Simulation summary

Task: estimate the r²SCAN+rVV10 result for HexSH adsorbed on Ru(0001), with a full layer of H in fcc hollows (intact molecule, surface coverage 0.99 nm^-2).
Answer: shortest nonbonded distance from adsorbate S to surface Ru 3.82 Å